DFT results

CrB (Cmcm), (100) surface, 8.7 Å thick film
functional: PBEsol
average DOS within approximately ±0.2 eV of the Fermi level: 0.800 states/eV per atom

Al2RhNb, (110) slab, around 8 Å in thickness, indices relative to the ordered structure's axes, outermost Al exchanged for Ru
functional: HSE06
average DOS within approximately ±0.2 eV of the Fermi level: 0.561 states/eV per atom

MgPtCuIn (F-43m), (110) surface, 6.7 Å film
functional: PBEsol
average DOS within approximately ±0.2 eV of the Fermi level: 0.431 states/eV per atom

BiCu2Ba2S5 (C2/m), (010) surface, 8.1 Å thick film
functional: HSE06
average DOS within approximately ±0.2 eV of the Fermi level: 0.442 states/eV per atom

Bi2Pt (Pnnm), (110) surface, 8.6 Å thick film
functional: v2-sregTM
remark: doubtful
average DOS within approximately ±0.2 eV of the Fermi level: 0.497 states/eV per atom

MnFe2CoNi2 (P4/mmm), (110) surface, 3.4 Å film
functional: r2SCAN
average DOS within approximately ±0.2 eV of the Fermi level: 0.927 states/eV per atom
spin polarization ratio near the Fermi energy: -66.94 %
maximum local spin moment: 3.998 Bohr magnetons

Ga3NPSb (Imm2)
functional: PBEsol
average DOS within approximately ±0.2 eV of the Fermi level: 0.207 states/eV per atom

ScZrP2 (R-3m), (11-20) surface, 7.4 Å film
functional: PBEsol
remark: doubtful
average DOS within approximately ±0.2 eV of the Fermi level: 0.490 states/eV per atom